DFT results

Crystal & Symmetry & Functional & Offset of the lowest direct bandgap above the fundamental bandgap (HSE06 hybrid functional with spin–orbit interaction) [eV] & Decrease in the HSE06 bandgap on including SOC [eV] \\
\hline
NaCu3Te2 & C2/m & HSE06 with spin-orbit coupling & 0.03 & 0.06 \\
thallium tantalum selenide (Tl3TaSe4) & I-43m & HSE06 with spin-orbit coupling & 0.11 & 0.43 \\
HgPdPt3S5 & C2 & HSE06 with spin-orbit coupling & 0.16 & 0.15 \\
Cu2CdTiSe4 & I-42m & HSE06 with spin-orbit coupling & 0.15 & 0.01 \\
MgMoAs2 & P6_3/mmc & HSE06 with spin-orbit coupling & 0.80 & 0.01 \\
PdGeS & Pca2_1 & HSE06 with spin-orbit coupling & 0.44 & 0.01 \\
Sb2Se3 & P63mc & HSE06 with spin-orbit coupling & 0.00 & 0.02 \\
NaPt2S3 & R-3m & HSE06 with spin-orbit coupling & 0.00 & 0.03 \\